Simulation summary

adsorbed SiI3CH3 on silicon-terminated MoSi2(10-11) (hexagonal polymorph) was studied in RPBE//rev-vdW-DF2 (remark: the same calculation in rev-vdW-DF2 missed its lab check), where its adsorption energy, with more negative values meaning stronger binding equals 0.26 eV and its formation energy ΔE_f with respect to gaseous CH4, SiH4, HI and H2 equals -1.33 eV.

Within RPBE//rev-vdW-DF2, the cyclic adsorbate cyclo[CH2CH2CH2CHCH] on an Ir(111) slab (remark: the same calculation in rev-vdW-DF2 missed its lab check) is found to have an adsorption energy, with more negative values meaning stronger binding of -0.18 eV and an E_form using CH4 gas and H2 gas as references of 5.19 eV.

Within r2SCAN+rVV10, Sn(NMe2)4 adsorbed on Mo(110), with half a layer of O in threefold hollows (2×1) (molecular adsorbate, areal density 0.89 nm⁻²) (remark: not checked against measurements) is found to have an E_ad (negative values indicate attraction to the surface) of -2.90 eV.

Within RPA@PBEsol//r2SCAN+rVV10, SiCl4 on the chlorinated monoclinic HfO2 (-111) surface (Cl: 2.3 terminal, 6.9 bridging per nm²) (molecular adsorbate, areal density 0.76 nm⁻²) (remark: not checked against measurements) is found to have an E_ad (negative values indicate attraction to the surface) of -0.30 eV.

Within RPBE-D3//r2SCAN+rVV10, TiCl4 adsorbed on fluorinated rutile SnO2(110), with 4.7 terminal F and 4.7 bridging F per nm² (coverage 0.78 per nm², intact) (remark: not checked against measurements; the gap nearly closes, so it's sensitive to the cell and method; depends on the slab's thickness) is found to have an E_ad (negative values indicate attraction to the surface) of -0.14 eV.

tBuNH2 adsorbed on fluorinated α-Al2O3(0001), with 15.3 bridging F per nm² (molecular adsorbate, areal density 0.73 nm⁻²) was studied in rev-vdW-DF2//r2SCAN+rVV10 (remark: not checked against measurements), where its E_ad (negative values indicate attraction to the surface) equals -0.32 eV.

HN(CH3)2(ads) on Mo3Si(110) with Si termination was studied in RPBE//rev-vdW-DF2 (remark: the same calculation in rev-vdW-DF2 missed its lab check), where its adsorption energy, with more negative values meaning stronger binding equals -0.39 eV and its formation energy w.r.t. CH4(g) + NH3(g) + H2(g) equals 1.81 eV.

Within RPBE//rev-vdW-DF2, SiFI3(ads) on TaSi2(10-12) with Si termination (remark: the same calculation in rev-vdW-DF2 missed its lab check) is found to have an adsorption energy, with more negative values meaning stronger binding of 0.31 eV and a formation energy ΔE_f with respect to gaseous HF, SiH4, HI and H2 of -2.50 eV.

Within rev-vdW-DF2, Ta(NtBu)(NEt2)3 adsorbed on bare Ru(0001) (molecular adsorbate, areal density 0.63 nm⁻²) (remark: the same calculation in r2SCAN+rVV10 missed its lab check) is found to have an E_ad (negative values indicate attraction to the surface) of -2.77 eV.

MeNH2 adsorbed on bare Cu(111) (molecular adsorbate, areal density 1.14 nm⁻²) was studied in r2SCAN+rVV10 (remark: this method missed its lab check), where its E_ad (negative values indicate attraction to the surface) equals -0.99 eV.

GaEt3 adsorbed on hydroxylated wurtzite ZnO(0001), with 5.6 bridging OH per nm² (coverage 0.92 per nm², intact) was studied in rev-vdW-DF2//r2SCAN+rVV10 (remark: not checked against measurements; the slab has an unscreened polarization field; at best metastable, as a reacted form is lower in r2SCAN+rVV10; a bond of the surface opens), where its E_ad (negative values indicate attraction to the surface) equals -1.44 eV.

Within RPBE//rev-vdW-DF2, AlH2(N(CH3)2) adsorbed on Al-terminated γ-TiAl(110) (remark: the same calculation in rev-vdW-DF2 missed its lab check) is found to have an adsorption energy, with more negative values meaning stronger binding of -1.49 eV and a reaction energy to form it from solid aluminum and gaseous CH4, NH3 and H2 of 1.28 eV.

SiH4 adsorbed on AlN(10-10), with one NH2 on each top Al and one H on each top N (coverage 1.08 per nm², intact) was studied in HSE06-D3//r2SCAN+rVV10 (remark: not checked against measurements), where its E_ad (negative values indicate attraction to the surface) equals -0.32 eV.

Within RPBE-D3//r2SCAN+rVV10, AlCl3/fluorinated rutile-TiO2(110) (F_t 5.2 nm⁻², F_br 5.2 nm⁻²) (molecular adsorbate, areal density 0.87 nm⁻²) (remark: not checked against measurements; the gap nearly closes, so it's sensitive to the cell and method; depends on the slab's thickness; counts from the monomer, though the vapour can be largely dimers; the surface is metastable, as it has a lower form) is found to have an E_ad (negative values indicate attraction to the surface) of -0.91 eV.

Within RPA@PBEsol//r2SCAN+rVV10, ZrCl4 adsorbed on hydroxylated α-quartz SiO2(0001) with 9.7 geminal OH groups per nm² (molecular adsorbate, areal density 0.70 nm⁻²) (remark: not checked against measurements) is found to have an E_ad (negative values indicate attraction to the surface) of -0.95 eV.

Al(Me-amd)(C2H5)2 adsorbed on Al-terminated RuAl(100) (Me-amd: N,N'-dimethylacetamidinate) was studied in optB88-vdW//rev-vdW-DF2 (remark: the same calculation in rev-vdW-DF2 missed its lab check), where its adsorption energy, with more negative values meaning stronger binding equals -1.96 eV and its reaction energy to form it from solid aluminum and gaseous CH4, NH3 and H2 equals 3.86 eV.

Within RPBE-D3//r2SCAN+rVV10, H2O2 adsorbed on the hydroxylated bixbyite Y2O3 (111) surface (3.1 bridging OH nm⁻²) (molecular adsorbate, areal density 0.52 nm⁻²) (remark: not checked against measurements; at best metastable, as a reacted form is lower in r2SCAN+rVV10; a bond of the surface opens) is found to have an E_ad (negative values indicate attraction to the surface) of -1.25 eV.

CO adsorbed on Si-terminated CoSi2(111) precovered with 3.6 CO per nm² (slab cell with a surface area of 1.12 nm²) was studied in r2SCAN+rVV10//rev-vdW-DF2 (remark: the same calculation in rev-vdW-DF2 missed its lab check on clean surfaces), where its adsorption energy, with more negative values meaning stronger binding equals -1.06 eV and its adsorption energy relative to that on the clean surface (positive = destabilized) equals 0.69 eV.

Within r2SCAN+rVV10//rev-vdW-DF2, CH2NH adsorbed on Co/Si-terminated CoSi(100) (remark: the same calculation in rev-vdW-DF2 missed its lab check; the slab's lower magnetic state isn't used) is found to have an adsorption energy, with more negative values meaning stronger binding of -2.24 eV and a formation energy w.r.t. CH4(g) + NH3(g) + H2(g) of 0.44 eV.

Within RPBE//rev-vdW-DF2, AlH(CH3)F on the mixed aluminum/rhodium-terminated RhAl (110) surface (remark: the same calculation in rev-vdW-DF2 missed its lab check) is found to have an adsorption energy, with more negative values meaning stronger binding of -2.05 eV and a reaction energy to form it from solid aluminum and gaseous CH4, HF and H2 of -2.25 eV.

Within RPA@PBEsol//r2SCAN+rVV10, EtOH adsorbed on Si(111), with one H on each top Si atom (molecular adsorbate, areal density 0.87 nm⁻²) (remark: not checked against measurements) is found to have an E_ad (negative values indicate attraction to the surface) of -0.14 eV.

Within RPBE-D3//r2SCAN+rVV10, octafluorocyclobutane adsorbed on bare β-Ga2O3(010) (coverage 0.73 per nm², intact) (remark: not checked against measurements; the surface is metastable, as it has a lower form) is found to have an E_ad (negative values indicate attraction to the surface) of -0.20 eV.

Within ωB97M-V//r2SCAN+rVV10, ZnEt2 adsorbed on β-Si3N4(0001) with 6.0 NH2 and 6.0 NH per nm² (molecular adsorbate, areal density 0.67 nm⁻²) (remark: not checked against measurements) is found to have an E_ad (negative values indicate attraction to the surface) of -0.76 eV.

Within vdW-DF2, acetone adsorbed on bare RuO2(110) (molecular adsorbate, areal density 0.85 nm⁻²) (remark: the same calculation in r2SCAN+rVV10 missed its lab check) is found to have an E_ad (negative values indicate attraction to the surface) of -1.32 eV.

AlH2Br on the mixed aluminum/scandium-terminated Al3Sc (111) surface was studied in rev-vdW-DF2 (remark: this method missed its lab check; some starts fell apart, so it may be short-lived), where its adsorption energy, with more negative values meaning stronger binding equals -1.75 eV and its energy of formation from Al(s), HBr(g) and H2(g) equals -1.92 eV.

W(NtBu)2(NMe2)2 adsorbed on TiN(111), with a full layer of O in the places of the next N, and H on one O in three (molecular adsorbate, areal density 0.62 nm⁻²) was studied in r2SCAN+rVV10 (remark: not checked against measurements; an idealized termination; at best metastable, as a reacted form is lower in r2SCAN+rVV10), where its E_ad (negative values indicate attraction to the surface) equals -1.35 eV.

Within ωB97M-V//r2SCAN+rVV10, N2H4 on the hydroxylated (0001) surface of hexagonal La2O3 carrying 10.0 OH groups per nm² (molecular adsorbate, areal density 0.83 nm⁻²) (remark: not checked against measurements; distant slab atoms move, so it may depend on the cell's size; one of several forms of this termination; the surface is metastable, as it has a lower form; a bond of the surface opens) is found to have an E_ad (negative values indicate attraction to the surface) of -0.97 eV.

Al(CH3)3 on Al-terminated theta-phase CuAl2(001) with a preadsorbed copper density of 21.9 × 10¹⁴ atoms/cm² (slab cell with a surface area of 1.46 nm²) was studied in r2SCAN+rVV10//rev-vdW-DF2 (remark: the same calculation in rev-vdW-DF2 missed its lab check on clean surfaces; the surface itself rearranges; the layer rearranges into a lower form than its reference; an adsorbed state may be short-lived; the layer has a lower arrangement that the search missed; the layer is metastable), where its adsorption energy, with more negative values meaning stronger binding equals -2.33 eV and its adsorption energy relative to that on the clean surface (positive = destabilized) equals -1.19 eV.

Hf(NEtMe)4 adsorbed on hydroxylated monoclinic ZrO2(-111), with 4.5 bridging OH per nm² (coverage 0.75 per nm², intact) was studied in ωB97M-V//r2SCAN+rVV10 (remark: not checked against measurements; at best metastable, as a reacted form is lower in r2SCAN+rVV10; a bond of the surface opens), where its E_ad (negative values indicate attraction to the surface) equals -2.45 eV.

Within RPBE-D3//r2SCAN+rVV10, TiCl4 on the fluorinated (111) surface of bixbyite In2O3 carrying 3.4 bridging F atoms per nm² (molecular adsorbate, areal density 0.56 nm⁻²) (remark: not checked against measurements; a bond of the surface opens) is found to have an E_ad (negative values indicate attraction to the surface) of -1.30 eV.

acetylacetone (enol) adsorbed on 4H-SiC(0001), with one H on each top Si atom (molecular adsorbate, areal density 1.02 nm⁻²) was studied in RPBE-D3//r2SCAN+rVV10 (remark: not checked against measurements), where its E_ad (negative values indicate attraction to the surface) equals -0.41 eV.

H2O/In0.5Ga0.5As(110), clean surface (molecular adsorbate, areal density 0.69 nm⁻²) was studied in ωB97M-V//r2SCAN+rVV10 (remark: the same calculation in r2SCAN+rVV10 missed its lab check; the alloy is an ordered stand-in), where its E_ad (negative values indicate attraction to the surface) equals -0.88 eV.